Calculated properties

compound; system; functional; remark; kinetic energy of the reflected Ar [eV]; share of its energy that the reflected Ar keeps [%]; exit angle of the reflected Ar (from the normal) [degrees]; scattering angle of the reflected Ar (from its incident direction) [degrees]
initially bare W(110), after adding 7.1 Cl per nm²; one impact of a neutral 25 eV Ar atom, incident along the normal, on a line that passes 1.48 Å from Cl 1.9 Å above the top and 0.57 Å from W at the top, slab at 0 K; r2SCAN molecular dynamics; "not checked against measurements; one trajectory, not a mean"; 6.21; 24.8; 20; 160
α-phase Al₂O₃(0001), bare; one impact of a neutral 50 eV Ar atom, incident along the normal, aimed at a point 0.1 Å from the highest Al atom, on a line that passes 0.10 Å from Al at the top and 1.61 Å from O 0.1 Å below the top, slab at 0 K; r2SCAN molecular dynamics; "not checked against measurements; one trajectory, not a mean"; 2.47; 4.9; 6; 174
Cl/Si(100) at a coverage of 10.2 atoms/nm² (starting from the clean p(2×2) buckled-dimer surface); one impact of a neutral 50 eV Ar atom, incident along the surface normal, impact point 0.1 Å from the centre of the widest gap among the topmost atoms, path 0.29 Å from Cl at 1.1 Å below the top and 0.60 Å from Si at 3.0 Å below the top, substrate at 0 K; r2SCAN molecular dynamics; "not checked against measurements; the slab is thin for this impact; one trajectory, not a mean"; 0.27; 0.5; 21; 159
pristine Ru(0001); one impact of a neutral 35 eV Ar atom, normal incidence, aimed 0.1 Å from the topmost Ru atom, impact parameters 0.10 Å to top-layer Ru and 1.48 Å to Ru lying 2.0 Å below the top, slab temperature 0 K; r2SCAN molecular dynamics; one trajectory, not a mean; 9.45; 27.0; 12; 168
(2×1)-O phase on Mo(110), with half a monolayer of O in threefold hollow sites; one impact of a neutral 50 eV Ar atom, incidence 0° from the normal, target 0.1 Å from the centre of the widest open gap between the top atoms, straight path 1.57 Å from Mo located 0.1 Å below the top and 1.60 Å from Mo located 0.1 Å below the top, T_slab = 0 K; r2SCAN molecular dynamics; "not checked against measurements; one trajectory, not a mean"; 7.25; 14.5; 7; 173
pristine Cu(111); one impact of a neutral 50 eV Ar atom, incidence angle 55° from the surface normal, impact parameters 1.03 and 1.82 Å to two top-layer Cu atoms, slab at 0 K; r2SCAN molecular dynamics; one trajectory, not a mean; 36.21; 72.4; 63; 64